Computed values

r2SCAN+rVV10 gives cubic NbN(100) with an α-Al(100) overlayer a work of separation of 1.50 J/m², a shortest distance across of 1.97 Å and a contact potential of 1.19 eV.
r2SCAN+rVV10 predicts that P-6c2 BaTiSi3O9(0001) on P63/mmc MoS2(0001) has a work of separation of 0.334 J/m², a shortest distance across of 3.04 Å and an interface dipole of 0.178 eV.
r2SCAN+rVV10 predicts that hexagonal AlN(112̄0) with an orthorhombic NiGe(001) overlayer (remark: this method failed a lab check: work of separation) has a work of separation of 1.96 J/m².
r2SCAN+rVV10 predicts that chalcopyrite-type CuPN₂(101) with a cubic Xe(100) overlayer has a work of separation of 0.350 J/m², a shortest distance across of 2.65 Å and an interface dipole of -0.967 eV.
r2SCAN+rVV10 gives trigonal MgBe₂N₂(0001) with an antifluorite K₂S(111) overlayer a work of separation of 0.246 J/m², a shortest distance across of 3.21 Å and an interface dipole of -0.479 eV.
r2SCAN+rVV10 gives α-Zn₂SiO₄(213̄1) with a tetragonal K₂MgH₄(001) overlayer a work of separation of 1.19 J/m², a shortest distance across of 1.59 Å and an interface dipole of -3.22 eV.
r2SCAN+rVV10 gives cubic InAs(110) with a cubic NaBr(110) overlayer, fit 3 a work of separation of 0.621 J/m², a shortest distance across of 2.85 Å and an interface dipole of -0.896 eV.
r2SCAN+rVV10 predicts that cubic ScPdSb(110) with a cubic ZnTe(110) overlayer has a work of separation of 1.53 J/m², a shortest distance across of 2.60 Å and an interface dipole of -0.0225 eV.
r2SCAN+rVV10 predicts that Pm-3m BaMoO3(110) on R-3m Bi(0001) has a work of separation of 0.448 J/m², a shortest distance across of 3.06 Å and a contact potential of -0.554 eV.
r2SCAN+rVV10 gives monoclinic NiPS₃(001) with a hexagonal WSe₂(0001) overlayer a work of separation of 0.328 J/m², a shortest distance across of 3.73 Å and an interface dipole of 0.0873 eV.
r2SCAN+rVV10 gives Co(0001) on ScPO4(100) (zircon structure) (remark: this method failed a lab check: a work of adhesion's change between two substrates) a work of separation of 0.770 J/m², a work of adhesion (at most twice the metal's surface energy) of 0.774 J/m² and a contact angle of 134 degrees.
r2SCAN+rVV10 predicts that Amm2 BaTiO3(100) on P-4m2 AlInAs2(100) [zincblende (110)] has a work of separation of 0.872 J/m², a shortest distance across of 1.84 Å and an interface dipole of -0.812 eV.
r2SCAN+rVV10 predicts that hexagonal CdS(112̄0) with a CrSi2-type NbGe₂(101̄0) overlayer (remark: this method failed a lab check: work of separation) has a work of separation of 1.22 J/m².
r2SCAN+rVV10 gives Bi(0001)/Ta-ended tungsten carbide-type TaN(101̄2) a work of separation of 2.18 J/m², a work of adhesion (at most twice the metal's surface energy) of 0.622 J/m², a contact angle of 0 degrees and a spacing of 1.92 Å.
r2SCAN+rVV10 gives cubic CaO(100) with a tetragonal Nb₅Si₃(100) overlayer (remark: this method failed a lab check: work of separation) a work of separation of 1.32 J/m².
r2SCAN+rVV10 gives Pm-3m Sr3SnO(100) on Pm-3m PrHg(100) a work of separation of 1.50 J/m², a shortest distance across of 3.32 Å and a contact potential of 0.242 eV.
r2SCAN+rVV10 gives I4/mmm Gd2BiO2(103) on Fm-3m ZrN(100) a work of separation of 1.48 J/m², a shortest distance across of 2.12 Å and a contact potential of 1.55 eV.
r2SCAN+rVV10 gives antifluorite K₂Te(110) with a marcasite-type NiSb₂(110) overlayer (remark: this method failed a lab check: work of separation) a work of separation of 0.588 J/m².
r2SCAN+rVV10 gives rhombohedral InF₃(011̄2) with an α-Al(111) overlayer, fit 2 (remark: this method failed a lab check: work of separation) a work of separation of 1.51 J/m².
r2SCAN+rVV10 predicts that orthorhombic Cu₃Ge(001) with a face-centered cubic Pt(111) overlayer, fit 3 has a work of separation of 3.43 J/m², a shortest distance across of 2.36 Å and a contact potential of 1.15 eV.
r2SCAN+rVV10 predicts that P63/mmc Ru(0001) on P-3m1 Ba3MgNb2O9(11-20) (remark: this method failed a lab check: work of separation) has a work of separation of 1.47 J/m².
r2SCAN+rVV10 gives tetragonal Cu₂ZnGeSe₄(101) with a tetragonal CuGaSe₂(101) overlayer a work of separation of 1.35 J/m², a shortest distance across of 2.38 Å and an interface dipole of -0.374 eV.
r2SCAN+rVV10 gives tetragonal SnO₂(110) with a hexagonal Nb₃Se₄(101̄0) overlayer (remark: this method failed a lab check: work of separation) a work of separation of 1.44 J/m².
r2SCAN+rVV10 predicts that P63mc ZnO(10-10) on R-3 ZnPdF6(01-12) has a work of separation of 0.734 J/m², a shortest distance across of 2.01 Å and an interface dipole of -1.54 eV.
r2SCAN+rVV10 gives cubic HgF₂(111) with a cubic RhSi(111) overlayer (remark: this method failed a lab check: work of separation) a work of separation of 1.95 J/m².
r2SCAN+rVV10 predicts that B1 LiF(100) with a cubic Fe(100) overlayer (remark: this method failed a lab check: work of separation) has a work of separation of 0.728 J/m².
r2SCAN+rVV10 predicts that I4/mmm HfH2(101) on F-43m ZnS(100) (remark: this method failed a lab check: work of separation) has a work of separation of 1.51 J/m².
r2SCAN+rVV10 predicts that tetragonal ScVO₄(100) with a tetragonal YPO₄(100) overlayer has a work of separation of 1.77 J/m², a shortest distance across of 2.18 Å and an interface dipole of -0.297 eV.
r2SCAN+rVV10 predicts that orthorhombic K₂S₃(010) with a cubic KBr(100) overlayer has a work of separation of 0.307 J/m², a shortest distance across of 3.24 Å and an interface dipole of 0.546 eV.
r2SCAN+rVV10 predicts that P63mc GaN(11-20) on I-42d CuBSe2(101) has a work of separation of 1.17 J/m², a shortest distance across of 1.94 Å and an interface dipole of -0.187 eV.
r2SCAN+rVV10 gives cubic NaCl(100) with a hexagonal LaZn₅(0001) overlayer (remark: this method failed a lab check: work of separation) a work of separation of 0.377 J/m².
r2SCAN+rVV10 gives cubic Rb₂O(111) with an anti-ThCr2Si2-type La₂BiO₂(103) overlayer (remark: this method failed a lab check: work of separation) a work of separation of 0.368 J/m².